Formula & Symmetry & Case & Functional & Remark & Result \\
\hline
the aqueous cleavage of the Zn-O bond of Zn(OH)(H2O)2-OZn(OH)(H2O)2 (a cluster model of an oxide of In, Ga, Zn or Sn, such as IGZO or ITO) by HF with H3O⁺ & - & 3 further explicit waters, etchant at 1 mol/L, its parts already together, a path on which the metal first binds the new group & PBE0-D3(BJ)/SMD//B3LYP-D4 & this method missed its lab check; the change with temperature is unreliable; the metal has fewer neighbors than in many solids, so may react far more easily than its film; the metal may hold too few waters; ωB97M-V's barriers on metals are below measured ones; forms with a further bridge, which can be much lower, were left out & decadic logarithm of the Eyring–Polanyi rate per bond in s⁻¹ at 80 °C with the pre-formed etchant complex at 1 mol dm⁻³ 7.3 \\
amorphous Ru36Al54O10 (a-Ru36Al54O10) & - & melt-quenched, atoms at rest & r²SCAN + Kubo-Greenwood on PBEsol geometries & this method missed its lab check on glasses; the true value may be far higher, owing to localization; its elements have begun to separate, so it may depend on the cell's size; a learned potential made the glass & residual resistivity 346 uOhm cm \\
Ti2CN & I4_1/amd & diffusion of interstitial hydrogen, no tunneling, in the fastest direction, along [001] & PBEsol + harmonic transition-state theory on rescaled r²SCAN geometries and vibrations & not checked against measurements; most of the impurity would be trapped at vacancies, so a measured diffusivity would be lower & log10 of the diffusion coefficient in m²/s at 100 °C -11.1; diffusion Ea (local Arrhenius slope, 400 °C) 0.34 eV \\
amorphous oxide with a metal composition of In:Ga:Zn = 4:1:1 & - & O atom (bonded to 2 In and 2 Zn at 2.02 to 2.26 Å), defect-free, quenched sample 7 & LAK on r²SCAN geometries & such values missed their lab check; a learned potential made the glass & nuclear quadrupole coupling constant C_Q of ¹⁷O 2.92 MHz \\
amorphous In-Ga-O with In:Ga = 1:1 & - & O atom (bonded to 1 In and 2 Ga; 2.54 Å from the defect) at an O vacancy with one H 3.3 Å away (charge -1; as H on metal; the missing O was bonded to 1 In and 2 Ga; the metals nearest to the vacant site are In at 1.5 Å, Ga at 1.7 Å, Ga at 2.7 Å, Ga at 3.5 Å and In at 3.7 Å) & HSE06 on r²SCAN geometries & such values missed their lab check; a learned potential made the glass; metals trap two of the electrons, and in HSE06 such forms are almost never as stable as charge +1 & nuclear quadrupole coupling constant C_Q of ¹⁷O 5.70 MHz \\
6-cation-layer (0001) free-standing slab of La2O3 in the hexagonal P-3m1 phase & - & indexed on a 3.9 × 3.9 × 6.1 Å cell, 2×2 cell, bare, doped with 1 Si for La and 1 N for O per 53 Å² cell, dopants in the outermost cation layer & PBEsol on r²SCAN+rVV10 geometries & the same calculation in r2SCAN+rVV10 missed its lab check; includes a lasting rearrangement of the host & Si segregation energy relative to the slab centre (negative if favourable) -1.735 eV per Si \\
TaN & P-62m & Ag migration by the interstitial mechanism & r²SCAN & - & Q_Bader(Ag), lowest-energy state -0.75 e; local magnetic moment on Ag in the most stable configuration 0 Bohr magnetons; ΔV_rel (ground state) 21.2 Å^3; shortest Ag-N distance in the lowest-energy state 2.14 Å; shortest Ag-Ta distance in the lowest-energy state 2.35 Å \\
N-adsorbed InP(110) (θ = 4.1 N/nm², initially adsorbate-free surface) & - & 1.47 nm² cell & rev-vdW-DF2//r²SCAN+rVV10 & a rebuilt layer, which a real surface needn't reach; r2SCAN+rVV10 missed its lab check on level shifts & surface-modification-induced change in vacuum level relative to the electrostatic potential at the slab center -0.18 eV \\